DD-r2SCANH with spin-orbit coupling run on K2Cd(N3)4 [C2/m] finished: lowest direct band-to-band transition energy minus band gap in DD-r2SCANH = 0.04 eV
DD-r2SCANH with spin-orbit coupling run on orthorhombic Bi2O6Te [Cmce, #64] finished: lowest direct band-to-band transition energy minus band gap in DD-r2SCANH = 0.03 eV